Computed values

formula & symmetry & case & theory & remark & ionization energy [eV] \\
\hline
In4Se3S & - & sheet & DFT (PBEsol) & doubtful & 6.13 \\
CsCaI$_{3}$ (cesium calcium iodide) & R$\bar{3}$c & (10$\bar{1}$0) facet, film thickness 10.0 Å & HSE06 hybrid DFT & - & 6.76 \\
PoHgSe$_{2}$ & C2/m & freestanding sheet, N = 2 layers & MGGAC & - & 5.35 \\
ordered MgSe$_{0.5}$Te$_{0.5}$ & R$\bar{3}$m & (11$\bar{2}$0) facet, film thickness 12.1 Å & DFT-LDA & - & 4.80 \\
PbCdBr2I2 & C2/m & sheet, 1 layer & HSE06+D3(BJ) & - & 7.01 \\
ordered In$_{0.8}$Ga$_{0.2}$As & I$\bar{4}$ & (100) facet, film thickness 14.2 Å & HSE06 hybrid DFT & - & 4.91 \\
Sn$_{3}$Ge$_{2}$Si & Cm & (010) facet, H-terminated 8.6 Å slab & DFT-LDA & - & 4.71 \\
KCdBiCl$_{6}$ (potassium cadmium bismuth chloride) & P312 & (11$\bar{2}$0) facet, film thickness 6.9 Å & HSE12s & - & 8.31 \\
SnPo & F$\bar{4}$3m & (110) facet, film thickness 7.6 Å & HSE06 hybrid DFT & - & 4.58 \\
TaTi2O6 & P-31m & (11-20) surface, 5.0 Å film & DFT (PBEsol) & - & 4.41 \\
RhAsS & Pca2$_{1}$ & (010) facet, film thickness 5.8 Å & DFT-LDA & - & 5.14 \\
trirutile NiSb$_{2}$O$_{6}$ & - & (100) facet, film thickness 9.3 Å & r2SCAN meta-GGA & - & 7.48 \\
Si & P2$_{1}$/m & (110) facet, H-terminated 9.7 Å slab & DFT-LDA & - & 4.85 \\
Na$_{2}$Tl$_{3}$Br$_{5}$ (sodium thallium bromide) & - & (100) surface slab, thickness ≈ 13 Å, indices referred to the ordered cell, In substituted for the outermost Tl & HSE12+SOC & - & 6.44 \\
Ag2CdGeSe3Te & Cm & (010) surface, 12.6 Å film & GAM & - & 5.46 \\
ordered Mg$_{0.5}$Cd$_{0.5}$S & Pna2$_{1}$ & (010) facet, film thickness 8.1 Å & TPSS & - & 6.38 \\
RbCeSe$_{2}$ (rubidium cerium selenide) & R$\bar{3}$m & (11$\bar{2}$0) facet, film thickness 4.3 Å & MS1 & - & 3.42 \\
Ti2NAs & R3m & (11-20) surface, 4.7 Å film & r2SCAN meta-GGA & - & 4.16 \\
ordered GaP$_{0.8}$Sb$_{0.2}$ & Cm & (010) facet, film thickness 3.9 Å & r2SCAN meta-GGA & - & 5.60 \\
Sb6Se2Te7 & Cm & sheet, 2 layers & rVV10 & doubtful & 4.97 \\
RbNaO (rubidium sodium oxide) & P4/nmm & (100) facet, film thickness 10.1 Å & SCAN & - & 2.49 \\
ordered PbS$_{0.2}$Se$_{0.4}$Te$_{0.4}$ & C2/m & (010) facet, film thickness 8.8 Å & optPBE-vdW & - & 4.86 \\
Ni$_{2}$Ge$_{3}$O$_{8}$ & C2/m & (100) facet, film thickness 4.7 Å & DFT (PBEsol) & - & 5.66 \\
Sr2CrN3 & P-1 & (001) surface, 12.1 Å film & r2SCAN meta-GGA & - & 3.32 \\